lanthanum trialuminide (Pm-3m) by PET-OMat-S (machine-learned potential) → energy relative to the P63/mmc structure 147.8 meV/atom
RhAl3 (Cmcm) by HSE06 (remark: doubtful: it includes the strain energy of another functional's geometry) → energy relative to the P63/mmc structure 8.45 meV/atom